Calculated properties

HSE06 + SOC run on mercury(II) amidochloride (Pmma, No. 51), electron carriers finished: max. power factor/τ (T = 300 K) = 3.3 ×10¹⁰ W/(m K² s), max. power factor/τ (T = 600 K) = 9.2 ×10¹⁰ W/(m K² s), max. power factor/τ (T = 900 K) = 16 ×10¹⁰ W/(m K² s)